Simulation summary

a-SiCN:H with 39 at.% H (modeled as Si36N22C28H54), reaction Si-N + NH3 → Si-NH2 + H-N of one molecule with one Si-N bond, at one 1.77 Å bond picked as typical, with the attacked Si bonded to 1 N and 3 C, and the leaving N to 3 Si at angles of 113° and 119° to the bond, at the transition state
functional: r2SCAN+rVV10
remark: the glass is a bond-switching model
distance from the attacked Si to the leaving N: 2.51 Å
distance from the attacked Si to the molecule's N: 1.96 Å
distance from the molecule's N to the transferred H: 1.05 Å
distance from the leaving N to the transferred H: 1.69 Å

amorphous hydrogenated silicon nitride (SiN:H) with 20 atomic percent hydrogen (simulation cell Si44N62H26), reaction Si-N + HF → Si-F + H-N of one molecule with one Si-N bond, at one 1.76 Å bond picked as typical, with the attacked Si bonded to 4 N, and the leaving N to 1 H and 2 Si at angles of 103° and 121° to the bond, with the molecule beside it, before it reacts
functional: r2SCAN+rVV10
remark: the glass is a bond-switching model
distance from the attacked Si to the leaving N: 1.79 Å
distance from the attacked Si to the molecule's F: 3.52 Å
distance from the molecule's F to the transferred H: 1.00 Å
distance from the leaving N to the transferred H: 1.53 Å